First-principles data

Si(001)-2×1 with all other surface sites capped by H, gain peak (mostly the antisymmetric As-H stretch of AsH2 bonded to Ge) in the infrared difference spectrum (after less before, reacting groups only, field normal to the surface, 20 cm-1 line width) of the step AsH3(g) → AsH2* + H* (at the two atoms of one dimer (bare Ge and bare Ge)), A_cell = 2.4 nm²
functional: r²SCAN+rVV10
remark: not checked against measurements; the product may have lower forms
IR intensity gain per cell, expressed as a single line of equal peak height: 5.0 km/mol

hydroxylated α-Al₂O₃(0001) (15.3 bridging OH/nm²), gain peak (mostly the bend of OH bonded to two Al and Ru) in the infrared difference spectrum (after less before, reacting groups only, field normal to the surface, 20 cm-1 line width) of the step Ru(dmbd)(CO)3 → Ru(dmbd)(CO)2* + CO (dmbd = 2,3-dimethylbutadiene), A_cell = 1.4 nm²
functional: r²SCAN+rVV10
remark: not checked against measurements; the product may have lower forms
IR intensity gain per cell, expressed as a single line of equal peak height: 45 km/mol